Calculated properties

formula & case & theory & remark & energy of the heaped or upright form less the flat-lying form [eV] \\
\hline
6-atom Ta cluster on TiN(111) capped by 1 ML O occupying the N sites of the following layer & non-reacted adsorption configuration & r2SCAN+rVV10 & this method missed its lab check; a larger cell may hold a lower, longer shape; rests on an intact structure that is metastable against reacting with the surface; an idealized termination & -1.73 \\
4-atom Cu cluster on bare bixbyite In2O3(111) & non-reacted adsorption configuration & r2SCAN+rVV10 & this method missed its lab check & -0.22 \\